Formula  Space group  Case  Functional  Result  observed
Fe3Ni2  P4/mmm  +2% biaxial strain in the (001) plane  DFT-PBE  electronic DOS in a window of about ±0.2 eV centered on the Fermi energy 0.650 states/eV per atom; spin polarization near the Fermi level -45.27 %; largest local magnetic moment (spin contribution) 2.611 μB  unstrained Fe0.6Ni0.4 (alloy, Fm-3m): ordered moment = 2.44 μB (polycrystal, for Fe, 298 K, disordered, neutron scattering)
rhombohedral CsLaCl4  R-3m, rhombohedral  -  DFT-PBEsol  unit cell dimension a 5.025 Å; c 26.79 Å; ρ_calc 3.517 g/cm³; average nearest-neighbor distance 2.922 Å; shortest bond length from Cs to its first coordination sphere 3.379 Å; longest center-to-vertex distance in the Cs coordination polyhedron 3.795 Å  -